Formula, Space group, System, Theory, Result
In2Ga3AlP6, P-4m2, -, PET-MAD-S 1.6 (machine-learned potential), bulk modulus K 74 GPa
In4BiSb2Se, I-42m, +2% isotropic strain within the (100) plane, PBEsol, mean atomic volume 36 Å^3/atom